Computed values

When As on the S site (next to 1 Hg and 3 Mg) in rhombohedral MgHgS2 [R3m, rhombohedral] (1 in every 14 substituted) is calculated with B3LYP (remark: doubtful), the net spin magnetic moment per cell is 1 μB.